Calculated properties

At the rev-vdW-DF2 level, N2H4* + Cl* → NH2NH* + HCl* on Rh(111) (4.0 Cl/nm² precoverage) (1.01 nm² surface supercell) (remark: this method missed its lab check on clean surfaces' barriers; an adsorbed state may be short-lived) shows a reverse activation barrier from the separately adsorbed products of 0.26 eV.
At the ωB97X-D3(BJ) level, gaseous Zr(O)H⁺ (singlet, cation of: hydridooxozirconium) shows a zero-point energy of 0.217 eV.
At the ωB97M-V/SMD//B3LYP-D4 level, the aqueous cleavage of the Y-O bond of YCl2(H2O)-OY(OH)2(H2O) (a cluster model of Y2O3) by OH⁻ (3 further explicit waters, etchant at 1 mol/L, hydrolysis) (remark: this method missed its lab check; includes the metal's uptake of water; the metal may hold too few waters; forms with a further bridge, which can be much lower, were left out) shows an electronic energy of the reactant complex relative to the separated reactants of -185.3 kJ/mol, an electronic energy of the transition state relative to the separated reactants (Y-O breaks) of -129.0 kJ/mol and an electronic energy of the product complex relative to the separated reactants of -133.9 kJ/mol.
According to r2SCAN+rVV10, the band of the wag of H bonded to B and Ge (mixed with the rock of BH2 bonded to two Ge; twist of BH2 bonded to two Ge; one mode per cell) at the reacting site after the step B2H6(g) → BH3* + BH3(g) (at the two atoms of one dimer (bare Ge and bare Ge)) on otherwise H-covered Si(001)-2×1, with its top layer of Ge (2.4 nm² supercell) (remark: not checked against measurements; this method's intensities are noisy on Si and Ge, and weak ones by twofold or more; the product may have lower forms) has an infrared intensity (per cell, field normal to the surface) of 0.0 km/mol.
At the LC-ωPBE-D3(BJ)/SMD//B3LYP-D4 level, HF-mediated Si–O bond scission in the SiO2 model cluster Si(OSiH3)2Cl-OSiH3 in water (3 additional explicit water molecules, 1 M etchant, associative mechanism) (remark: this method missed its lab check; the change with temperature is unreliable) shows a log10 of the Eyring rate per bond in s⁻¹ (80 °C, 1 mol/L of etchant) of 2.8.
According to LAK on r2SCAN geometries, an In atom (bonded to 5 O; to 6 O without the defect; 3.84 Å from the defect) at an O vacancy holding one H (charge -1; as H on metal; the missing O was bonded to 2 In and 2 Ga; nearest metals Ga at 1.8 Å, Ga at 2.2 Å, In at 2.3 Å, In at 2.3 Å and Ga at 3.4 Å) in amorphous In-Ga-Zn oxide (In:Ga:Zn = 4:1:1) (remark: such values missed their lab check, which had only other elements; a learned potential made the glass; the structure isn't a minimum in HSE06; it may ionize in a larger cell; metals trap two of the electrons, and in HSE06 such forms are almost never as stable as charge +1) has a quadrupole coupling C_Q of ¹¹⁵In of -230 MHz.
At the DFT (PBEsol) level, Al at the symmetric (10-11)[1-210] tilt GB in Ru (hcp) (segregant areal density 1.52 nm^-2) (remark: the same calculation in r2SCAN missed its lab check) shows a segregation energy from its most stable site in bulk Ru (negative if bound) (most stable site) of -0.51 eV.
At the hybrid DFT (HSE06) level, Ge on Zn's site in ZnTe (F-43m) (remark: spin-orbit coupling matters here, and is left out) shows a transition level above valence band (+2/+1) of 0.52 eV, a transition level below conduction band (+2/+1) of 1.81 eV, a transition level above valence band (+1/0) of 0.87 eV and a transition level below conduction band (+1/0) of 1.46 eV.
At the hybrid DFT (HSE06) level, Hf on Ti's site in Pb2ZrTiO6 (R3m) shows a distance from the Hf atom to its nearest neighbour, O (charge 0) of 2.03 Å and a displacement of the Hf atom from the lattice site (charge 0) of 0.07 Å.
At the r2SCAN + defect scattering theory level, Ru at the Al position in tetragonal CuAl2 (I4/mcm, no. 140) (remark: not checked against measurements) shows a residual resistivity in the dilute limit (averaged over directions) of 17.3 μΩ cm per at.%, a residual resistivity in the dilute limit (along a) of 18.5 μΩ cm per at.% and a residual resistivity in the dilute limit (along c) of 15.0 μΩ cm per at.%.
According to r2SCAN + Landauer transport, Ni-site Ta in the Σ5 (310)/[001] symmetric tilt GB of NiAl with the CsCl structure (segregant areal density 3.86 nm^-2) (remark: this method missed its lab check on pure metals' clean boundaries; may not be converged) has a specific resistance added to the clean boundary's of 0.488 fΩ m², a specific resistance of 1.06 fΩ m², a mean electron reflection probability of 51.6 % and a Landauer conductance per area of 0.4850 ×10¹⁵ S/m².
According to rev-vdW-DF2 with HSE06 band edges, Ag in an interstitial position in B4 ZnO (Δμi = 0 for all elements, relative to the elemental phases) (remark: a lower state may be missing; not checked against measurements) has a formation energy with Fermi level in mid gap of 3.18 eV and a most stable charge with Fermi level in mid gap of 1 e.
According to DFT (r2SCAN), a Ga atom (bonded to 5 O; 3.15 Å from the defect) at an O vacancy holding two H (charge 0; as two H on metals; the missing O was bonded to 1 In and 3 Ga; nearest metals Ga at 2.1 Å, Ga at 2.1 Å, In at 2.3 Å, Ga at 2.8 Å and In at 3.5 Å) in amorphous In-Ga-O with In:Ga = 1:5 (remark: not checked against measurements; a learned potential made the glass; with the core hole its sign may differ) has an initial-state Ga 1s binding-energy shift (relative to its element's mean in the defect-free film) of -0.51 eV and an initial-state Ga 1s binding-energy shift (relative to the same atom without the defect) of -0.09 eV.
According to r2SCAN on r2SCAN+rVV10 geometries, a substrate-free ZrO2 film 5 cation layers thick, cut parallel to the (-111) plane of the monoclinic P21/c crystal (per face and per 44 Å² cell: 2 O exchanged, each for 2 F) (remark: not checked against measurements) has a surface energy (mean of both faces, relative to the crystal and free HF and H2O at 0 K) of -0.34 J/m2, an energy relative to the bulk monoclinic (P21/c) phase and free HF and H2O at 0 K of -94.0 meV per cation, an energy change from the bare film (per O replaced by 2 F, taking up HF and giving off H2O, negative if favorable) of -2.049 eV and a magnitude of the difference between its faces' vacuum levels of 0.79 eV.
At the CCSD(T)//ωB97X-D3(BJ) level, the gas-phase dissociative electron attachment e⁻ + BMe2(NHMe) → BMe(NHMe) + CH3⁻ (remark: not checked against measurements) shows a thermochemical threshold energy at 0 K of 4.31 eV.
According to PBE0-D3(BJ)//ωB97X-D3(BJ), the gas-phase dissociative ionization e⁻ + Bi(OH) → Bi⁺ + OH + 2 e⁻ (remark: not checked against measurements; an atom's spin-orbit lowering may be too small) has a thermochemical threshold energy at 0 K of 10.06 eV.
According to ωB97X-D3(BJ), gaseous OsMe3⁻ (singlet, anion of: trimethylosmium) has a Hirshfeld charge on the Os atom of -0.13 e and a Hirshfeld charge on each methyl ligand of -0.29 e.
At the DD-PBE0 level, amorphous indium zinc oxide (In:Zn = 1:3 in atomic ratio) with interstitial hydrogen (S1 (153-atom structural model)) (remark: a learned potential made the glass; not checked against measurements) shows a transition level below conduction band (+1/-1, between each charge's most stable site, counting only the hydride at -1) of -0.82 eV and a transition level below conduction band (+1/-1, between each charge's most stable site) of -0.26 eV.
At the r2SCAN-D4//PBE0-D3(BJ) level, the gas-phase reaction Ir(acac)3 → Ir(acac)2 + acac (acac: acetylacetonate) (remark: not checked against measurements) shows a reaction enthalpy at 298 K of 313.8 kJ/mol.
At the DFT (r2SCAN) level, an In atom (bonded to 6 O; 2.53 Å from the defect) at interstitial H (charge -1; as a hydroxyl; nearest metals Zn at 2.5 Å, In at 2.5 Å, In at 2.5 Å, In at 2.7 Å and Zn at 2.9 Å) in In-Ga-Zn oxide (amorphous, 4:2:3 metal atomic ratio) (remark: not checked against measurements; a learned potential made the glass; it may ionize in a larger cell; metals trap two of the electrons, and in HSE06 such forms are almost never as stable as charge +1; without the cell's charged background, about 0.2 eV higher per unit of positive charge; with the core hole its sign may differ) shows an initial-state In 1s binding-energy shift (relative to its element's mean in the defect-free film) of -0.14 eV and an initial-state In 1s binding-energy shift (relative to the same atom without the defect) of 0.07 eV.
At the transition-state theory on r2SCAN+rVV10 level, MoCl5 adsorbed on a full inhibitor layer of (dimethylamino)trimethylsilane (bound by SiMe3(NMe2) → SiC4H12N* + CH3*; 0.9 per nm²) on bare amorphous Al2O3 (1.11 nm² cell, gas at 10 Pa) (remark: not checked against measurements; one patch of a glass that a learned potential made; with estimated vibrations) shows a log10 of the equilibrium fractional coverage by the intact molecule, ignoring reactions (400 °C) of -4.5.
At the transition-state theory with Eckart tunneling on ωB97M-V//ωB97X-D3(BJ) level, the ligand redistribution GeCl4(g) + SiH(CH3)3(g) → GeHCl3(g) + SiCl(CH3)3(g) (remark: not checked against measurements) shows a log10 of the rate constant in cm³ molecule⁻¹ s⁻¹ (100 °C, high-pressure limit) of -34.5, a log10 of the rate constant in cm³ molecule⁻¹ s⁻¹ (200 °C, high-pressure limit) of -30.2, a log10 of the rate constant in cm³ molecule⁻¹ s⁻¹ (300 °C, high-pressure limit) of -27.4 and a log10 of the rate constant in cm³ molecule⁻¹ s⁻¹ (400 °C, high-pressure limit) of -25.4.
According to DFT (PBEsol), w-AlN:B with B at 16.7% of cation sites ((0001) thin film under -2% biaxial strain, one quasirandom Al40B8N48 supercell, monodomain state) (remark: not checked against measurements; linear only in small strains) has an elastic constant C11 of 455 GPa, an elastic constant C12 of 176 GPa, an elastic constant C13 of 120 GPa, an elastic constant C33 of 410 GPa and an elastic constant C44 of 115 GPa.
According to hybrid DFT (HSE06), an O vacancy with added F near the interface of amorphous HfO2 on amorphous InGaZnO4 (1.9 Å into the amorphous HfO2 from interface 1) (remark: one site in one model) has a net spin moment (charge state +1) of 0.00 μB, a length of the F atom's shortest bond, to Hf (charge state +1) of 2.138 Å and an intrinsic atomic orbital (IAO) charge of the F atom (charge state +1) of -0.48 e.